Computed values

crystal, space group, system, theory, remark, result
Li3 P1 Se4, Pmn2_1, -, BLYP, -, volume per atom 25.1 Å^3/atom
Ag1 Ga10 La2, C2/m, "neutral Ga monovacancy (site 1 of 4), 26-atom cell", HSE, "doubtful: the k-mesh, or the interpolation on it, may be too coarse", electronic density of states near the Fermi level (within about 0.4 eV) 0.273 states/eV per atom
Cu8 Ga1 Y3, Cm, "Zn-for-Cu substitution (site 2 of 4), 1 in 24", HSE, -, electronic density of states near the Fermi level (within about 0.4 eV) 0.409 states/eV per atom
Ga1 Mo1 Ta2, P4/mmm, "Sn-for-Ga substitution, 1 in 8", r²SCAN, -, a 3.362 Å; c lattice constant 5.922 Å; avg. dopant–NN distance (14 neighbors) 3.017 Å; per-atom volume change ΔV/V0 1.223 %